DFT results

We ran DFT-r2SCAN on MgCdPt2O6 [R3, No. 146] and found that its electron band mass is 1.27 m_e.
We ran SCAN on MgWO4 [Cmcm, No. 63] (remark: doubtful) and found that its electron band mass is 3.61 m_e.